Simulation summary

crystal; space group; theory; bulk modulus [GPa]
Hg2ZnTe3; Imm2; PBEsol+D3; 58
GeSi₁₁; #115; PET-OMat-S (machine-learned potential); 85
Ge₃C; #156; PET-OMAD-S (machine-learned potential); 97
Ta2SiC; P4/mmm; PBE; 212
PdPtSTe; #25; PBEsol; 98
ZrTiN₂Cl₂; #10; PET-OMAD-S+D3(BJ) (machine-learned potential); 65
ScAl3N4; Pm-3m; PET-OMAD-S+D3(BJ) (machine-learned potential); 232
Al₂Ga₄PN₅; #1; SevenNet-l3i5 (machine-learned potential); 141
ordered Cd₀.₈Hg₀.₂S; #160; MACE-MPA-0 (machine-learned potential); 51
Mg3ZnCd2O6; Pm; MACE-MPA-0 (machine-learned potential); 97
YBi₃Cl₁₂; #229; PET-MAD-S 1.6 (machine-learned potential); 36
Sc3Al2InN6; C2/m; MACE-MPA-0 (machine-learned potential); 210